[DFT (r2SCAN)] amorphous In-Ga-Zn oxide (In:Ga:Zn = 3:2:1), Ga atom (neighbours O at 1.87, 1.89 and 1.92 Å; H at 1.68 and 1.79 Å; nearest metal Ga at 3.15 Å; 1.59 Å from the defect) at an O vacancy holding two H (charge 0; as two H on metals; the missing O was bonded to 2 In and 2 Ga; nearest metals Ga at 1.6 Å, Ga at 1.9 Å, In at 2.9 Å, In at 3.4 Å and In at 3.5 Å) (remark: not checked against measurements; a learned potential made the glass; includes a lasting rearrangement of the glass; with the core hole its sign may differ): Ga 1s binding energy shift in the initial-state approximation, relative to the Ga mean in the pristine film = 0.56 eV, initial-state contribution to the Ga 1s binding energy shift, referenced to the same atom with no defect present = 0.45 eV
[r2SCAN molecular dynamics] HfO2, lattice Hf atom given an initial recoil energy, baddeleyite-type P2_1/c (a < b < c, β = 99°), 7-fold coordinated by O, 192 atoms, T = 0 K, PKA direction ~3° from a bond line, aimed toward the bonded atom, 3° from the direction toward a bonded neighbour, 112° from c, passing 0.2 Å from the O atom 2.0 Å ahead (remark: this method missed its lab check in oxides; from the kinematics of one head-on collision with a free atom): lowest H ion impact energy that can deliver the threshold recoil for any residual damage = 2200 eV, lowest He ion impact energy that can deliver the threshold recoil for any residual damage = 572 eV, lowest B ion impact energy that can deliver the threshold recoil for any residual damage = 228 eV, lowest F ion impact energy that can deliver the threshold recoil for any residual damage = 141 eV, lowest Ar ion impact energy that can deliver the threshold recoil for any residual damage = 82.1 eV, lowest As ion impact energy that can deliver the threshold recoil for any residual damage = 58.9 eV
[DD-PBE0 on HSE06 geometries] ZrSiO4 [I41/amd], nearest-neighbor N_O–P_Si pair, charge +1, spin 1/2, about Cs symmetry, nucleus: O with 1 P at 1.54 Å and 2 Zr at 2.24 to 2.37 Å, 2.65 Å from the atom with the most spin, mean of 2 alike: ¹⁷O isotropic hyperfine coupling constant = -3.10 MHz, ¹⁷O dipolar hyperfine coupling T (A∥ = a_iso + 2T) = -5.37 MHz, nuclear quadrupole coupling constant of ¹⁷O = -5.34 MHz, site spin magnetisation (Voronoi-cell integration) = 0.027 electrons
[r2SCAN-D4/SMD//B3LYP-D4] Si–C bond scission by water in the low-k SiOCH cluster model Si(OH)3–CH3 under aqueous conditions, 1 extra explicit H2O, pure water, direct path, no adduct (remark: this method missed its lab check; the change with temperature is unreliable): decadic logarithm of the Eyring–Polanyi rate per bond in s⁻¹ at 80 °C in neat water = -16.4, decadic logarithm of the Eyring–Polanyi rate per bond in s⁻¹ at 160 °C in neat water = -12.3
[HSE06//r2SCAN+rVV10] restructured clean m-ZrO2(001) after substituting 2 F for each of 0.9 O atoms per nm², 1.07 nm² slab cell (remark: a rebuilt layer, which a real surface needn't reach): highest occupied energy level in the top half of the slab with respect to vacuum = -8.58 eV, E_CBM − E_vac for the slab's top half = -2.98 eV
[DFT-PBEsol] W [Im-3m], ordered alloy with Ag substituting for 1 of 16 W atoms, W15Ag (Pm-3m), neutral cell, [100] uniaxial tension with lateral and shear stresses relaxed (remark: not checked against measurements; earlier instabilities weren't tested): theoretical tensile strength, taken at the first true-stress peak = 21.6 GPa, nominal tensile strain at the stress maximum = 12.5 %, change in ideal tensile strength relative to the pure host = -27.6 %
[rev-vdW-DF2] reaction Hf(CH3)Cp2* → Hf(CH3)(Cp)* + (Cp)* on Hf/N-terminated HfN(100) (remark: this method missed its lab check): activation energy from the adsorbed reactant = 1.09 eV
[PBE0-D3(BJ)/SMD//B3LYP-D4] aqueous-phase oxidation of Si(GeH3)(OH)2-GeH3 (a model cluster for SiGe) with H2O2 at the Si-Ge bond, 1 further explicit water, etchant at 1 mol/L, an alternative to the lowest path found, one-step oxidation (remark: this method missed its lab check; ωB97M-V's barriers for Ge and SiGe are far above those from measured etch rates): maximum Gibbs energy rise from the reactants or any minimum to a later transition state at 25 °C = 100.1 kJ mol⁻¹
[RPBE//rev-vdW-DF2] CH2CHCH(a) → CH2CH(a) + CH(a), TiN(100), N/Ti termination: activation energy from the adsorbed reactant = 1.85 eV
[PBEsol ΔSCF on r2SCAN+rVV10 geometries] bare Pt(111), C atom (bonded to 3 H and C) of intact adsorbed acetic acid, coverage 0.94 per nm² (remark: the hole is probably overscreened in this small cell; a charge-transfer final state, so the main line may lie higher): C 1s core-level binding energy relative to EF (calibrated against one experimental peak) = 285.41 eV
[r2SCAN+rVV10//rev-vdW-DF2] reaction Ru(Me-amd)2(CO)* → Ru(Me-amd)2* + CO* on Al/Ru-terminated RuAl(110), Me-amd: N,N'-dimethylacetamidinate (remark: this method puts whole depositions too far uphill; the slab's lower magnetic state isn't used): reaction energy relative to isolated adsorbed species, without coadsorbate interactions = -0.74 eV
[HSE06 on r2SCAN geometries] amorphous Ga-Zn oxide (Ga:Zn = 1:1), Zn atom (bonded to 5 O; to 4 O without the defect; 3.97 Å from the defect) at an O vacancy (charge +2; the missing O was bonded to 2 Ga and 1 Zn; nearest metals Ga at 2.0 Å, Ga at 2.1 Å, Zn at 2.5 Å, Ga at 3.3 Å and Ga at 3.4 Å) (remark: such values missed their lab check; a learned potential made the glass): ⁶⁷Zn quadrupolar coupling constant C_Q = -27.1 MHz
[PBE0-D3(BJ)//ωB97X-D3(BJ)] product complex of the gas-phase protolysis Ir(EtCp)(CO)2 + HCl → IrCl(CO)2 + EtCpH, singlet; EtCpH: 1-ethylcyclopentadiene (remark: not checked against measurements): 298 K enthalpy referenced to the isolated reactants = -32.0 kJ mol⁻¹
[r2SCAN with HSE06 band edges] cubic Sc2O3 [Ia-3], Mo_Sc defect, substitutional 8a site bonded to 6 O, mean bond length at the site 2.12 Å, chemical-potential limit that minimises the formation energy, μ_Mo − μ_Mo(elemental) = 0 eV, μ_Sc − μ_Sc(elemental) = -4.9 eV (remark: not checked against measurements): E_form at the VBM (q = -2) = 11.46 eV
[r2SCAN with HSE06 band edges] cubic La2O3 [Ia-3], Nb on La's site, on the 24d site with 6 O neighbours at a mean 2.45 Å (remark: a charge may not be stable): E_ZPL (hole capture, initial charge +1) = 3.98 eV, structural relaxation energy after a defect of charge +1 captures a hole = 1.05 eV, mean phonon energy of the q → q + 1 hole-capture transition with q = +1 = 65 meV, Huang–Rhys factor S (lower bound, hole capture, q = +1) = 16.0, ΔEb (classical, nonradiative hole capture, q = +1) = 2.06 eV, PL FWHM (300 K, hole capture, initial charge +1) = 0.67 eV
[DD-r2SCAN] bixbyite In2O3 [Ia-3], nearest-neighbor Ti_In–V_O pair, on In bonded to 6 O at 2.19 Å on average, magnetization 1 μB per cell at charge +2 and 0 μB per cell at charge +1, not the lowest-energy form at charge +1 (remark: a lower state was found; one charge is never the lowest (negative U); the pair isn't bound at some charges; the host also self-traps holes; such values missed their lab check): Eem for hole capture at q = +1 (vertical, if radiative) = 2.38 eV
[rev-vdW-DF2//r2SCAN+rVV10] hydroxylated α-Al2O3(0001), with 15.3 bridging OH per nm², reaction O-Si(SiCl3)Cl2* + H2O → O-Si(SiCl3)Cl(OH)* + HCl (co-reactant's ligand exchange; following O-H* + Si2Cl6 → O-Si(SiCl3)Cl2* + HCl; the grafted Si is bonded to one O and two OH of the surface; SiCl3 = trichlorosilyl), 1.37 nm² cell (remark: r2SCAN+rVV10 missed its lab check on barriers; the saddle may be that of another motion): ΔE‡ relative to the adsorbed reactants = 0.49 eV, E(TS) − E(separated reactants) = -0.25 eV, reverse activation energy from an intermediate = 0.51 eV, effective barrier with desorption included (largest climb from any state to a later one along the reaction path) = 0.72 eV
[r2SCAN molecular dynamics] BN, lattice N atom given an initial recoil energy, hexagonal BN structure, atom with 3 B neighbours, 192 atoms at 0 K, lattice from r2SCAN+rVV10, recoil direction [0.16 -1 0.84 0.47] (60° from a bond), passing 1.0 Å from the N atom 4.2 Å along the path, one run with a 24.8 eV recoil: distance of the primary knock-on atom (PKA) from its initial position at 2.43 fs = 0.44 Å, distance of the primary knock-on atom (PKA) from its initial position at 3.66 fs = 0.65 Å, distance of the primary knock-on atom (PKA) from its initial position at 5.6 fs = 0.96 Å, distance of the primary knock-on atom (PKA) from its initial position at 7.7 fs = 1.26 Å, distance of the primary knock-on atom (PKA) from its initial position at 11.66 fs = 1.74 Å, distance of the primary knock-on atom (PKA) from its initial position at 17.53 fs = 2.31 Å
[TASK] interstitial O near the interface of HfO2/SiO2 on Si(001), 1.9 Å into the amorphous HfO2 from interface 2, the first interface of SiO2 with HfO2, bonded to 2 Hf + 1 O at charge 0, bonded to 3 Hf at charge -2 (remark: one site in one model; shallow levels aren't counted): stable charge state throughout the Si band gap = -2 e
[LAK on r2SCAN geometries] In-Ga-Zn oxide (amorphous, 3:1:1 metal atomic ratio), In atom (bonded to 5 O; to 6 O without the defect; 2.58 Å from the defect) at an O vacancy holding one H (charge -1; as H on metal; the missing O was bonded to 4 In; nearest metals In at 2.2 Å, In at 2.3 Å, In at 2.5 Å, In at 2.6 Å and Ga at 3.5 Å) (remark: such values missed their lab check, which had only other elements; a learned potential made the glass; it may ionize in a larger cell; metals trap two of the electrons, and in HSE06 such forms are almost never as stable as charge +1): nuclear quadrupole interaction constant C_Q(¹¹⁵In) = -180 MHz
[ωB97M-V/SMD//B3LYP-D4] the fourth transition state in the aqueous cleavage of the Si-N bond of Si(NH2)F2-NHSiH3 (a cluster model of silicon nitride) by H2F3⁻, 3 further explicit waters, etchant at 1 mol/L, associative path; at this point: 3 H transfers: Si–N(leaving group) Wiberg bond index = 0.56, IAO net charge q(Si) of the central atom = 1.90 e, IAO charge on the leaving N = -1.08 e
[DFT (r2SCAN)] α-In2Se3-type monolayer of Al2Se2Te (Se-Al-Se-Al-Te from the bottom), ref. polar phase with the 4-coordinated metal on the bottom, reversed-polarization state, fully relaxed lattice (remark: not checked against measurements): total energy minus that of the polar structure = 79.86 meV per 5-atom cell
[r2SCAN+rVV10//rev-vdW-DF2] CH3 adsorbed on Al-terminated Al3Ti(110) with 17.1 × 10¹⁴ atoms/cm² of predeposited Al, slab cell with a surface area of 1.4 nm² (remark: the same calculation in rev-vdW-DF2 missed its lab check on clean surfaces): adsorption energy (negative values indicate binding) = -1.84 eV, ΔE_ads relative to the clean surface (positive = weaker adsorption) = -0.08 eV
[RPBE//r2SCAN+rVV10] Ir(100) slab, initially bare, with O surface coverage of 0.9 atoms per square nanometre, 1.18 nm² slab cell (remark: r2SCAN+rVV10 missed its lab check on level shifts): work function Φ = 5.47 eV, work function change upon surface modification = 0.07 eV
[HSE06 ΔSCF] Al2O3 on In0.5Ga0.5As(110), Ga atom (bonded to 1 F at 2.02 Å and 3 As at 2.43 to 2.50 Å; bonded to the added F; 1.4 Å into the In0.5Ga0.5As from the interface) at a Ga dangling bond (backed by three As) with added F (charge 0; 0.6 Å into the In0.5Ga0.5As from the interface) in a stack (remark: atoms' shifts narrowly missed their lab check; one small model of the interface; the alloy is an ordered stand-in): Ga 2p core-level shift (CLS) referenced to the same atom in the defect-free cell = 0.84 eV
[PBEsol on HSE06 geometries] beta-Si3N4, nearest-neighbor Hf_Si–Si_N pair, charge -2, spin 1/2, on the N site with 3 Si at a mean 1.74 Å, about C1 symmetry, nucleus: Si with 3 N at 1.78 to 1.83 Å and 1 Si at 2.39 Å, 2.39 Å from the atom with the most spin: site spin magnetisation (Voronoi-cell integration) = 0.153 electrons
[DFT (r2SCAN)] zinc-blende ZnS [F-43m], Cu on Zn's site next to a vacancy of Zn, in the lowest form on its migration path (remark: the pair may not be bound; not checked against measurements): one third of the trace of the isotropic elastic dipole tensor, Tr(P)/3, in the -3 charge state with the Fermi energy at the valence-band edge (positive if the defect expands the lattice) = -5.4 eV
[hybrid DFT (HSE06)] missing O atom near the interface of a SiO2 film on GaN(1-100), 4.5 Å deep in the a-SiO2 layer measured from interface 1, bonded to 2 Si (remark: one site in one model; this method missed its lab check): a_iso (29Si, atom with the most spin, q = +1) = -244.5 MHz
[hybrid DFT (HSE06)] an O vacancy with added NH near the interface of SiO2 on the polar faces of 4H-SiC, 0.9 Å into the amorphous SiO2 from interface 1, the Si face, (0001), of 4H-SiC against SiO2 (remark: one site in one model; not checked against measurements): Eb (positive if bound) relative to an isolated NH radical at fixed charge 0 = 6.08 eV, binding energy (positive if bound) relative to a free NH radical (Fermi level at the VBM of 4H-SiC) = 5.38 eV, binding energy (positive if bound) relative to a free NH radical (Fermi level at mid-gap of 4H-SiC) = 6.08 eV, binding energy (positive if bound) relative to a free NH radical (Fermi level at the CBM of 4H-SiC) = 6.08 eV
[r2SCAN+rVV10] unsupported (-201) thin film of β-phase (C2/m) Ga2O3 with a thickness of 6 cation layers, 1 × (O → 2 Cl) on every face per 45 Å² cell, 2×1 surface cell, indices w.r.t. the 12.2 × 3.0 × 5.8 Å cell (remark: not checked against measurements): mean bond length in cation plane 1 from each surface, averaged over both sides = 1.950 Å, mean bond length in cation plane 2 from each surface, averaged over both sides = 1.955 Å, mean bond length in cation plane 3 from each surface, averaged over both sides = 1.933 Å
[HSE06 on r2SCAN+rVV10 geometries] Si- and Ce-codoped o-Hf0.5Zr0.5O2 (Pca2₁), Si at 3.12% and Ce at 3.12% of the cation sublattice, fully relaxed, one Hf15Zr15SiCeO64 SQS, uniform switching through the tetragonal P4_2/nmc structure (remark: the tetragonal structure is distorted): theoretical E_gap (at the transition state) = 3.98 eV
[DFT (r2SCAN)] NiSi [Pnma], one extra P atom, kick-out configuration on an Si site (remark: another form has nearly the same energy): distance of the P defect from the nearest ideal Si lattice position = 0.25 Å